Q: What does PBEsol give for a Zr5Te4(001) slab (I4/m) (thickness t = 5.7 Å)?
A: The electron work function is 3.71 eV.

Task: estimate the HSE06 result for the (100) surface of Nb8In (I4/mmm) (9.8 Å film).
Answer: electron work function 3.90 eV

Task: estimate the PBEsol result for the (110) surface of PtNiZn3 (C2/c) (8.2 Å film).
Answer: electron work function 4.56 eV

Q: What does PBEsol give for a TiNi5Cu2(100) slab (I4/mmm) (thickness t = 7.2 Å)?
A: The electron work function is 4.72 eV.

Q: What does r²SCAN give for a Hf3TaRh2(110) slab (P4/mmm) (thickness t = 6.9 Å)?
A: The electron work function is 4.14 eV.

Q: What does rVV10 give for a 2D sheet of Sc2PTe2 (R-3m) (N = 3 layers)?
A: The electron work function is 5.58 eV.

Task: estimate the vdW-DF-C09 result for V_Mg (q = 0) in a sheet of Mg2MnI6 (36-atom host supercell).
Answer: electron work function 5.77 eV

Q: What does r2SCAN-L give for the (110) surface of ScNbRuRh (F-43m) (11.2 Å film)?
A: The electron work function is 4.12 eV.